{"compound": "Sr3Zr2TiO9", "space_group": "Cmmm", "system": "+0.75% shear, axes [010] and [100]", "method": "AM05", "remark": "doubtful: the cell may not be fully relaxed", "hole mass (harmonic mean over directions) [m_e]": 1.374}
{"compound": "Sb2O5", "space_group": "P2_1/c", "system": "biaxially strained by +0.8% in the (100) plane", "method": "r²SCAN", "remark": "doubtful", "hole mass (harmonic mean over directions) [m_e]": 1.202}
{"compound": "PbNb2O6", "space_group": "R3", "system": "biaxially strained by +0.5% in the (0001) plane", "method": "GGA-PBEsol", "hole mass (harmonic mean over directions) [m_e]": 2.316}
{"compound": "CaMgPt3O8", "space_group": "R3m", "method": "GGA-PBEsol", "remark": "doubtful", "hole mass (harmonic mean over directions) [m_e]": 5.001}
{"compound": "Pb3Ti2SnO9", "space_group": "P4mm", "method": "r2SCAN+rVV10", "hole mass (harmonic mean over directions) [m_e]": 0.597}
{"compound": "cubic BaTiO3", "system": "+1.5% biaxial strain parallel to (001), zero out-of-plane strain", "method": "GGA-PBEsol", "remark": "doubtful", "hole mass (harmonic mean over directions) [m_e]": 1.129}
{"compound": "InSbSe3", "system": "2D sheet", "method": "r²SCAN", "hole mass (harmonic mean over directions) [m_e]": 0.395}
{"compound": "Y3Si6N11", "space_group": "P4bm", "method": "TPSS", "hole mass (harmonic mean over directions) [m_e]": 1.540}
{"compound": "HfZrO4", "space_group": "I4_1/a", "system": "+1.6% [001] uniaxial strain", "method": "GGA-PBE", "remark": "doubtful", "hole mass (harmonic mean over directions) [m_e]": 1.316}
{"compound": "Mg2GeSiO6", "space_group": "R3", "method": "GGA-PBE", "hole mass (harmonic mean over directions) [m_e]": 2.272}
{"compound": "WMoSe4", "space_group": "P-6m2", "system": "biaxially strained by -1.2% in the (0001) plane", "method": "GFN1-xTB (tight binding)", "hole mass (harmonic mean over directions) [m_e]": 0.750, "energy relative to the unstrained cell [meV/atom]": 3.131, "mean in-plane stress, positive in tension [GPa]": -2.187}
{"compound": "Ba3SrTe4", "space_group": "Pm-3m", "system": "-2% [110] uniaxial strain", "method": "LDA", "hole mass (harmonic mean over directions) [m_e]": 0.317, "energy relative to the unstrained cell [meV/atom]": 1.968, "uniaxial stress, positive in tension [GPa]": -0.800}
{"compound": "Ca2ZrGeO6", "space_group": "Amm2", "method": "LDA", "hole mass (harmonic mean over directions) [m_e]": 1.633}
{"compound": "Ga2AlN3", "space_group": "P3m1", "system": "-3% uniaxial strain along [11-20], other dimensions held", "method": "GGA-PBEsol", "hole mass (harmonic mean over directions) [m_e]": 0.608, "energy relative to the unstrained cell [meV/atom]": 11.79, "uniaxial stress, positive in tension [GPa]": -11.44}
{"compound": "Rb3Cl2I", "space_group": "P-6m2", "method": "LDA", "hole mass (harmonic mean over directions) [m_e]": 1.196, "shear modulus (Hill average) [GPa]": 7.54, "Young's modulus (Hill average) [GPa]": 19.92, "elastic constant C11 [GPa]": 23.46, "elastic constant C12 [GPa]": 15.16}
{"compound": "Na2SrSnO4", "space_group": "P-6m2", "system": "under uniaxial strain of +1.6% in the [0001] direction, other dimensions fixed", "method": "GLLB-SC", "hole mass (harmonic mean over directions) [m_e]": 2.787}
{"compound": "B6N5Sb", "space_group": "P-62m", "method": "GFN1-xTB (tight binding)", "remark": "doubtful: the gap is so narrow that the bands may be inverted", "hole mass (harmonic mean over directions) [m_e]": 0.147}
{"compound": "LiCu7O4", "space_group": "C2/m", "method": "GGA-PBEsol", "hole mass (harmonic mean over directions) [m_e]": 0.425, "shear modulus (Hill average) [GPa]": 8.14, "Young's modulus (Hill average) [GPa]": 23.82, "Poisson's ratio (Hill average)": 0.464, "longitudinal speed of sound in a polycrystal [km/s]": 4.584}
{"compound": "Cu2HgSiTe4", "space_group": "Ama2", "method": "r²SCAN", "hole mass (harmonic mean over directions) [m_e]": 0.140, "energy relative to the I-42m order [meV/atom]": 30.29}
{"compound": "B2NP", "space_group": "Pmm2", "system": "pressure: 1.5 GPa", "method": "PBE+D3(BJ)", "remark": "doubtful: the gap is so narrow that the bands may be inverted", "hole mass (harmonic mean over directions) [m_e]": 0.376}
{"compound": "periclase (MgO)", "system": "+1% [111] uniaxial strain", "method": "PBEsol+D3", "hole mass (harmonic mean over directions) [m_e]": 0.873}
{"compound": "InAlP2", "space_group": "P3m1", "method": "GGA-PBEsol", "hole mass (harmonic mean over directions) [m_e]": 0.295}
{"compound": "BaPbZr2O6", "space_group": "Cmcm", "method": "GGA-PBEsol", "hole mass (harmonic mean over directions) [m_e]": 0.754}
{"compound": "MgBi2SnO6", "space_group": "R3", "method": "AM05", "remark": "doubtful", "hole mass (harmonic mean over directions) [m_e]": 2.411}